[LDA] Ta12S23Br (P31m): electronic DOS in a window of about ±0.4 eV centered on the Fermi energy = 0.554 states/eV per atom
[r2SCAN] orthorhombic RhPd14Ag (No. 38) (remark: doubtful): electronic DOS in a window of about ±0.4 eV centered on the Fermi energy = 1.266 states/eV per atom, spin polarization P close to the Fermi level = -35.67 %
[PBEsol] rhombohedral Ta3WO6 (No. 146), Ti substituting for Ta (site 3 of 3), 1-in-12 replacement (remark: doubtful: the cells may differ in a second way, such as a distortion that only some of them made, so their differences needn't come from the stated change): electronic DOS in a window of about ±0.4 eV centered on the Fermi energy = 0.521 states/eV per atom
[mBEEF] hexagonal Ta4ZnC2P (No. 187), Ga substituting for Zn, 1-in-4 replacement: electronic DOS in a window of about ±0.4 eV centered on the Fermi energy = 0.317 states/eV per atom
[HSE06] hexagonal Be2Hf (No. 191): electronic DOS in a window of about ±0.4 eV centered on the Fermi energy = 0.413 states/eV per atom
[HSE06] tetragonal YRhPtSi2 (No. 129), neutral Y-site vacancy, supercell of 40 atoms: electronic DOS in a window of about ±0.4 eV centered on the Fermi energy = 0.248 states/eV per atom
[optB86b-vdW] La2PtPdP2 (P-6m2), As substituting for P (next to 3 Pd), 1 in 8: electronic DOS in a window of about ±0.4 eV centered on the Fermi energy = 0.394 states/eV per atom
[r2SCAN] C15 NbCo2 (No. 227): electronic DOS in a window of about ±0.4 eV centered on the Fermi energy = 1.434 states/eV per atom
[optPBE-vdW] rock-salt tantalum carbide (No. 225), Ge substituting for C, 1-in-27 replacement: electronic DOS in a window of about ±0.4 eV centered on the Fermi energy = 0.330 states/eV per atom
[r2SCAN] tetragonal BaLa3Ag4 (No. 123), neutral Ag-site vacancy, supercell of 32 atoms: electronic DOS in a window of about ±0.4 eV centered on the Fermi energy = 0.937 states/eV per atom
[TPSS] tetragonal TiTaRuAl5 (No. 123): electronic DOS in a window of about ±0.4 eV centered on the Fermi energy = 0.641 states/eV per atom
[HSE06] hexagonal Zr3VC2 (No. 194), neutral C-site vacancy, supercell of 36 atoms (remark: not the ground state; doubtful: the cells may differ in a second way, such as a distortion that only some of them made, so their differences needn't come from the stated change): electronic DOS in a window of about ±0.4 eV centered on the Fermi energy = 0.440 states/eV per atom, spin polarization P close to the Fermi level = -23.41 %, net spin magnetic moment per cell = 10.89 Bohr magnetons, maximum local spin moment = 2.142 Bohr magnetons
[optPBE-vdW] tetragonal La2Ir4InGa3 (No. 115): electronic DOS in a window of about ±0.4 eV centered on the Fermi energy = 0.488 states/eV per atom
[HSE06] orthorhombic Sc2ZrCoCu2Al3 (No. 38): electronic DOS in a window of about ±0.4 eV centered on the Fermi energy = 0.589 states/eV per atom
[HSE06] YCuP (P63/mmc), neutral Y interstitial, 24-atom cell: electronic DOS in a window of about ±0.4 eV centered on the Fermi energy = 0.253 states/eV per atom
[vdW-DF-cx] Ta2AlC MAX phase: electronic DOS in a window of about ±0.4 eV centered on the Fermi energy = 0.315 states/eV per atom
[r2SCAN+SOC] tetragonal YPt6Ga (No. 123), Cu substituting for Pt (next to 2 Ga, 8 Pt and 2 Y), 1-in-24 replacement: electronic DOS in a window of about ±0.4 eV centered on the Fermi energy = 0.537 states/eV per atom
[MS0] cubic NbRu2Al (No. 225), Mg substituting for Nb, 1-in-8 replacement: electronic DOS in a window of about ±0.4 eV centered on the Fermi energy = 0.412 states/eV per atom
[PBEsol] trigonal Sc3RuGa2Al3 (No. 157), Sn substituting for Ga, 1-in-6 replacement: electronic DOS in a window of about ±0.4 eV centered on the Fermi energy = 0.510 states/eV per atom
[r2SCAN] tetragonal Sc3Pd12Sb (No. 123), neutral Pd-site vacancy (site 2 of 5), supercell of 32 atoms: electronic DOS in a window of about ±0.4 eV centered on the Fermi energy = 0.438 states/eV per atom
[LDA] tetragonal NbRhPtPd (No. 119), Ir substituting for Rh, 11.1% Ir substitution: electronic DOS in a window of about ±0.4 eV centered on the Fermi energy = 0.706 states/eV per atom
[HISS] hexagonal Ti4InGeC2 (No. 187): electronic DOS in a window of about ±0.4 eV centered on the Fermi energy = 0.291 states/eV per atom
[SG4] La2GaSi3 (Fmmm), K substituting for La (next to 4 Ga and 8 Si), 12.5% K: electronic DOS in a window of about ±0.4 eV centered on the Fermi energy = 0.515 states/eV per atom
[LDA] monoclinic Ge4Bi3InTe10 (No. 6), neutral Ge-site vacancy (site 3 of 4), supercell of 36 atoms (remark: doubtful: the average over energy may be far from the value at the Fermi level itself, and can even change the other way): electronic DOS in a window of about ±0.4 eV centered on the Fermi energy = 0.341 states/eV per atom